DFT results

Hg3Cd2Te5 (space group R3m), -3% equibiaxial strain in (0001) / r2SCAN / lowest optical phonon frequency at Γ (imaginary shown as negative) 15.61 cm⁻¹
CrVO4-type InPO4 (space group Cmcm) / r2SCAN+D3(BJ) (remark: doubtful: it relaxed to a cell whose proportions differ from the given one's by over 8%) / lowest optical phonon frequency at Γ (imaginary shown as negative) 68.69 cm⁻¹ / average high-frequency dielectric constant 3.284 / direction-averaged n(0) 1.812; vs measured: refractive index 1.608 (orthorhombic, least principal value)
HfTa2SiC4 (space group P3m1) / HSE06 / lowest optical phonon frequency at Γ (imaginary shown as negative) 47.31 cm⁻¹
Y2TeH4 (space group R-3m), in the unit cell of La2TeH4 / r2SCAN / lowest optical phonon frequency at Γ (imaginary shown as negative) 55.57 cm⁻¹
Pt2ScLa (space group Amm2), in the unit cell of LaYPt2 / r2SCAN / lowest optical phonon frequency at Γ (imaginary shown as negative) 33.42 cm⁻¹
B5N2P2As (space group I-4m2), -3% [001] uniaxial strain / PBEsol / lowest optical phonon frequency at Γ (imaginary shown as negative) 171.9 cm⁻¹
ZnFe2Y (space group R3m) / PBEsol / lowest optical phonon frequency at Γ (imaginary shown as negative) 122.4 cm⁻¹
Ti3Ge (space group Pm-3m) / PET-MAD-S 1.6 (machine-learned potential) / lowest optical phonon frequency at Γ (imaginary shown as negative) 184.2 cm⁻¹
Sc3SeP2 (space group Immm) / PBEsol / lowest optical phonon frequency at Γ (imaginary shown as negative) 122.1 cm⁻¹
Cu2YLaO2Te2 (space group P4mm) / r2SCAN / lowest optical phonon frequency at Γ (imaginary shown as negative) 33.80 cm⁻¹
NiFe2Hf3 (space group P4/mmm) / HSE06 / lowest optical phonon frequency at Γ (imaginary shown as negative) 37.57 cm⁻¹
GaZn2CuSr (space group Imm2) / PBEsol / lowest optical phonon frequency at Γ (imaginary shown as negative) 78.43 cm⁻¹